Calculated properties

## InGaZnO4 with an amorphous structure, O atom (bonded to 2 In, 1 Ga and 1 Zn; 2.72 Å from the defect) at an O vacancy holding one H (charge -1; as H on metal; the missing O was bonded to 3 In and 1 Zn; nearest metals Zn at 1.6 Å, In at 2.0 Å, In at 2.3 Å, In at 2.5 Å and Ga at 3.6 Å)
r2SCAN results
remark: such values missed their lab check; a learned potential made the glass; metals trap two of the electrons, and in HSE06 such forms are almost never as stable as charge +1
quadrupole coupling C_Q of ¹⁷O: 2.48 MHz
field-gradient asymmetry η: 0.82